We ran r2SCAN on r2SCAN+rVV10 geometries on a surface Ru atom (bonded to 9 Ru, and to O of the adsorbate; 0.1 Å above the adsorbate-free surface's top heavy atom; one of 3 alike) beside intact adsorbed RuO4 on uncovered (0001) face of ruthenium (coverage 0.99 per nm²) (remark: partly dissociated, with a bond stretched by over 18%; at best metastable, as a reacted form is lower) and found that its Ru Bader charge (ground state) is 0.20 e, its final-state Bader charge of Ru, including the core-hole charge is -0.09 e and its highest minus lowest initial-state Ru 3d5/2 core-level shift (CLS) among like atoms is 0.13 eV.